DFT results

- cubic yttrium sesquioxide, Ti_Y, on the Y site with 6 O neighbours at a mean 2.28 Å, net spin 1 μB at charge 0 and 2 μB at charge -1: DD-r2SCAN (remark: such barriers missed their lab check, and real ones can be far lower) classical electron trapping barrier from configuration-coordinate potential energy curves, defect charge 0 before capture 0.02 eV, Marcus barrier height for electron trapping at the defect with charge 0 0.03 eV
- indium gallium zinc oxide (P2/m, #10), Sn_Ga–Li_Zn center, with its cations ordered, net spin 1 μB at charge +1 and 0 μB at charge 0: HSE06 (remark: such energies were too low in their lab check) vertical luminescence energy for conduction-band electron capture, initial defect charge +1 1.60 eV, vertical hole photoionization energy of the defect in charge state +1 1.42 eV
- the reaction iPr-dad* → CH3CH(CH3)NCHCH* + CH3CH(CH3)N* on Al-terminated NiAl(100), iPr-dad: 1,4-diisopropyl-1,4-diazabutadiene: r2SCAN+rVV10//rev-vdW-DF2 (remark: the same calculation in rev-vdW-DF2 missed its lab check) activation energy from the adsorbed reactant 0.64 eV, transition-state energy relative to the gas-phase reactant -3.83 eV
- monoclinic zirconium(IV) oxide, Nb_Zr–Mg_Zr center, charge -2, spin 1/2, about C1 symmetry, nucleus: Mg with 6 O at 2.04 to 2.28 Å, part of the defect, 3.16 Å from the atom with the most spin: r2SCAN on HSE06 geometries (remark: the isotropic part lacks core polarization) isotropic hyperfine constant a(²⁵Mg) -1.21 MHz, ²⁵Mg axial hyperfine parameter b (A∥ = a + 2b) -0.14 MHz
- Si(111), with one OH on each top Si atom, reaction O-H* + Ti(NMe2)4 → O-Ti(NMe2)3* + HNMe2 (first ligand exchange), 1.15 nm² cell: RPBE//r2SCAN+rVV10 (remark: not checked against measurements) initial-state adsorption energy ΔE_ads (negative if energetically favourable) 0.58 eV, final-state energy with the by-product desorbed, referenced to the isolated reactants -0.05 eV, final-state energy with the by-product desorbed, referenced to the isolated reactants (best site found) -0.25 eV, reaction energy from isolated reactants to adsorbed products (before desorption) 0.74 eV, gaseous product desorption energy -0.79 eV
- zinc-blende InP (F-43m), P on In's site next to P on In's site, charge +1, spin 1/2, about C1 symmetry, nucleus: P with 3 In at 2.55 to 2.56 Å and 1 P at 2.63 Å, with the most spin: DD-PBE0 on HSE06 geometries (remark: this charge is never the stable one; the isotropic part lacks core polarization) isotropic component of the phosphorus-31 hyperfine tensor 853 MHz, ³¹P anisotropic hyperfine coupling constant b (A∥ = a + 2b) 84.6 MHz
- Ru(101̄0) with 9.8×10¹⁴ cm⁻² F adsorbed on the terrace, etch step *RuO2 + *F → RuO2F(g) (the Ru is an adatom, and takes F from the terrace), 0.92 nm² cell: transition-state theory on r2SCAN+rVV10 (remark: not checked against measurements; r2SCAN+rVV10's magnetism here may be an artefact; the products lie above the transition state) log10(k/s⁻¹) for barrier crossing at 25 °C 11.5, log10(k/s⁻¹) for barrier crossing at 250 °C 12.0, log10(k/s⁻¹) for barrier crossing at 600 °C 12.3
- 4H-SiC (P63mc), Be on Si's site next to P on C's site, 4H polytype, charge 0, spin 1/2, on the hexagonal site of Si and the quasi-cubic site of C, about C1 symmetry, nucleus: C with 1 Be at 1.81 Å and 3 Si at 1.85 to 1.86 Å, 3.0 Å from the atom with the most spin: PBEsol on HSE06 geometries isotropic HFCC for ¹³C 3.55 MHz, dipolar ¹³C hyperfine coupling constant T (A∥ = a_iso + 2T) 5.41 MHz, Voronoi spin population of the atom 0.052 electrons
- O vacancy beside 2 La dopants that replace 2 Hf near the m-HfO₂(001)/amorphous SiO₂ interface, 0.2 Å into the monoclinic HfO2 from interface 1: HISS (remark: one site in one model; shallow levels aren't counted; the defect moves or rebonds away from this site) stable charge state with the Fermi level at the VBM of monoclinic HfO₂ 0.00 e, stable charge state for a Fermi level at the conduction band bottom of monoclinic HfO₂ -2 e
- hydroxylated α-Al₂O₃(0001) (15.3 bridging OH/nm²), band of the bend of OH bonded to two Al and Ru (the higher in wavenumber of 2 such; one mode per cell) at the reacting site after the step Ru(chd)(CO)3 → Ru(chd)(CO)2* + CO (chd = 1,3-cyclohexadiene), 1.4 nm² cell: rev-vdW-DF2 (remark: such values missed their lab check in r2SCAN+rVV10; the product may have lower forms) harmonic normal-mode frequency 1107 1/cm
- a-Si₃N₄ whose surface holds 4.3 F and 4.3 NH per nm², C atom (bonded to 3 H and N; one of 8 alike) of intact adsorbed Hf(NMe2)4, coverage 0.86 per nm²: r2SCAN on r2SCAN+rVV10 geometries (remark: one small patch, and a learned potential made the glass; the surface is metastable, as it has a lower form) ground-state Bader charge of C 0.34 e, Bader charge on C in the core-hole state, including the charge of the hole -0.76 e, increase in the adsorbate's Bader electron population with the core hole (an overestimate of the charge transfer) 0.09, range of initial-state C 1s core-level shifts among like atoms (max − min) 0.51 eV
- gas-phase ion-pair formation e⁻ + Cu(nacnac)(SMe2) → Cu(SMe2)⁻ (as loosely held pieces) + nacnac⁺ (rearranged) + e⁻, nacnac: N,N'-dimethyl-2,4-pentanediiminato: r2SCAN-D4//ωB97X-D3(BJ) (remark: not checked against measurements; a ground state's spin is unsure) minimum energy thermochemically required for the reaction at 0 K 7.88 eV